Calculated properties

r2SCAN predicts that an O atom (bonded to 3 In; 3.07 Å from the defect) at an O vacancy holding two H (charge 0; as two H on metals; the missing O was bonded to 2 Ga and 1 Zn; nearest metals Ga at 1.7 Å, Ga at 1.9 Å, Zn at 3.4 Å, In at 3.9 Å and Ga at 4.1 Å) in InGaZnO4 (amorphous, low density, 5.24 g/cm³) (remark: not checked against measurements; a learned potential made the glass; with the core hole its sign may differ) has an initial-state chemical shift of the O 1s binding energy from its mean in the defect-free film of -0.14 eV and a change in the atom's initial-state O 1s binding energy on introducing the defect of -0.19 eV.